When gaseous AsOCl⁺ (doublet, cation of: chlorooxoarsenic) is calculated with ωB97X-D3(BJ), the d(As–O) is 1.698 Å, the d(As–Cl) is 2.062 Å and the Cl–As–O angle is 96 deg.
We ran RPBE ΔSCF on r²SCAN+rVV10 geometries on a C atom (bonded to 3 H and C) of intact adsorbed EtOH on clean Ir(111) surface (at a coverage of 0.98/nm²) and found that its binding energy of the C 1s photoemission line (zero at the Fermi level, calibrated using one measured line) is 284.44 eV.
When the gas-phase reaction ZrCl3I → ZrCl3 + I is calculated with CCSD(T)//PBE0-D3(BJ) (remark: not checked against measurements), the bond-breaking enthalpy at 298 K is 327.9 kJ/mol.
When the SiH4/α-Al2O3(0001) adsorption system, fluorinated surface with 15.3 bridging fluorine atoms/nm² (adsorbed as the whole molecule, 0.73 per square nanometre) is calculated with r²SCAN+rVV10, the smallest interatomic distance between non-bonded adsorbate Si and surface F atoms is 3.54 Å and the largest change in silicon-hydrogen bond length on adsorption is 0.001 Å.